Computed values

Re_Hf defect in a free-standing 1T-HfS2 monolayer
functional: HSE
remark: r2SCAN+rVV10 and HSE06 give different structures; such sites, shapes and spins missed their lab check
Re–S bond length to the nearest neighbor (q = +1): 2.30 angstrom
atomic charge of Re by Bader partitioning, total charge +1: 1.52 e